ordered NiGe0.5Si0.5 (space group P4/nmm), +3% biaxial strain in the (001) plane
functional: DFT-r2SCAN
density of states within about 0.2 eV of the Fermi energy: 0.303 states/eV per atom
avg. in-plane stress (+ = tension): 6.598 GPa